DFT results

TM run on orthorhombic CaMgAuIn (1 1 0) [Cmc2_1, #36], film thickness 8.2 Å (remark: doubtful: it includes the strain energy of another functional's geometry) finished: surface energy = 1.16 J/m2
r2SCAN meta-GGA run on tetragonal TiVMoCo (1 1 0) [P4mm, #99], film thickness 8.5 Å finished: surface energy = 2.42 J/m2
mBEEF run on tetragonal HfMn4As2 (1 0 0) [P4_2/mnm, #136], film thickness 10.4 Å (remark: doubtful: it includes the strain energy of another functional's geometry) finished: surface energy = 1.01 J/m2
DFT (PBEsol) run on W4Mo5 [I4/mmm], (110) surface, 13.3 Å film finished: surface energy = 3.27 J/m2
HSE06 hybrid DFT run on monoclinic Pd2InSb (0 0 1) [P2_1/c, #14], film thickness 12.3 Å (remark: doubtful: it includes the strain energy of another functional's geometry) finished: surface energy = 1.19 J/m2
r²SCAN+SOC run on hexagonal HfMoAs (10-10) [P-62m, #189], film thickness 12.2 Å (remark: doubtful: it includes the strain energy of another functional's geometry) finished: surface energy = 2.12 J/m2
HSE12+SOC run on tetragonal ZrTiAg (1 0 0) [I4mm, #107], film thickness 9.3 Å (remark: doubtful: it includes the strain energy of another functional's geometry) finished: surface energy = 1.98 J/m2
PET-OMat-S (machine-learned potential) run on Ta4Nb2C5 [C2/m], (110) surface, 9.0 Å film finished: surface energy = 2.43 J/m2
MACE-MPA-0 (machine-learned potential) run on LaO [I-43m], (110) surface, 10.5 Å film finished: surface energy = 0.46 J/m2
DFT-LDA run on monoclinic Mg2BN2Br (0 1 0) [C2/c, #15], film thickness 9.9 Å finished: surface energy = 0.95 J/m2
DFT-LDA run on monoclinic Hf2NiP (0 1 0) [P2_1/m, #11], film thickness 5.3 Å (remark: doubtful: it includes the strain energy of another functional's geometry) finished: surface energy = 2.70 J/m2
MACE-MPA-0 (machine-learned potential) run on rhombohedral BaAgZn2 (11-20) [R-3m, #166], film thickness 9.0 Å finished: surface energy = 0.58 J/m2
EAM (force field) run on tetragonal Ti5TaCo4 (1 1 0) [P4/mmm, #123], film thickness 6.3 Å finished: surface energy = 1.68 J/m2
HSE06 hybrid DFT run on tetragonal dizirconium silicide (Zr2Si) [I4/mmm, #139], (1 0 0) surface, film thickness 5.8 Å (remark: doubtful: it includes the strain energy of another functional's geometry) finished: surface energy = 1.94 J/m2
MACE-MPA-0 (machine-learned potential) run on D022-TiNi3 (1 0 0), film thickness 3.5 Å finished: surface energy = 2.28 J/m2
DFT (PBEsol) run on TiNb5Mo6 [Immm], (001) surface, 13.5 Å film finished: surface energy = 2.77 J/m2
PET-OMat-S (machine-learned potential) run on monoclinic SrCaAg (0 0 1) [C2/m, #12], film thickness 21.7 Å finished: surface energy = 0.39 J/m2
DFT (PBEsol) run on ZrCoZn [P-62m], (10-10) surface, 11.7 Å film finished: surface energy = 2.11 J/m2
r2SCAN meta-GGA run on In3PSb2 [Cm], (010) surface, 6.7 Å film finished: surface energy = 0.53 J/m2
PET-OMat-S (machine-learned potential) run on trigonal Rh2Co (10-10) [P-3m1, #164], film thickness 4.6 Å finished: surface energy = 2.30 J/m2
HISS run on tetragonal ordered Ca3Ga0.5Al0.5 (1 0 0) [I4/mmm, #139], film thickness 10.5 Å (remark: doubtful: it includes the strain energy of another functional's geometry) finished: surface energy = 0.55 J/m2
HSE06 hybrid DFT run on trigonal Mo2Zn (10-10) [P-3m1, #164], film thickness 15.3 Å (remark: doubtful: it includes the strain energy of another functional's geometry) finished: surface energy = 3.38 J/m2
PET-OMAD-S (machine-learned potential) run on monoclinic Ga3Al2N2P3 (0 1 0) [Cm, #8], film thickness 3.6 Å finished: surface energy = 0.73 J/m2
DFT (PBEsol) run on hexagonal CaAs (10-10) [P-62m, #189], film thickness 11.3 Å finished: surface energy = 0.93 J/m2
optB86b-vdW run on BaCaZn [I4mm], (110) surface, 13.6 Å film (remark: doubtful: it includes the strain energy of another functional's geometry) finished: surface energy = 0.54 J/m2
DFT (PBEsol) run on monoclinic Ca3Pt4Ga2 (0 1 0) [C2/m, #12], film thickness 4.2 Å finished: surface energy = 1.09 J/m2
r2SCAN meta-GGA run on V4C3 [R-3m], (11-20) surface, 7.2 Å film finished: surface energy = 3.41 J/m2
HSE06 hybrid DFT run on hexagonal Ti2TaCu6 (11-20) [P6/mmm, #191], film thickness 10.9 Å (remark: doubtful: it includes the strain energy of another functional's geometry) finished: surface energy = 2.20 J/m2
PET-MAD-S 1.6 (machine-learned potential) run on tetragonal ZrInAl2 (1 0 0) [I-4m2, #119], film thickness 6.0 Å finished: surface energy = 1.60 J/m2
HSE12+SOC run on tetragonal CaAu2Si2 (1 0 0) [I4/mmm, #139], film thickness 8.6 Å (remark: doubtful: it includes the strain energy of another functional's geometry) finished: surface energy = 1.00 J/m2
HSE06 hybrid DFT run on monoclinic iron difluoride (FeF2) [C2/m, #12], (1 1 0) surface, film thickness 3.7 Å (remark: not the ground state; doubtful: it includes the strain energy of another functional's geometry) finished: surface energy = 0.60 J/m2
DFT (PBEsol) run on rhombohedral NbAu2Ag (11-20) [R3m, #160], film thickness 4.4 Å finished: surface energy = 1.46 J/m2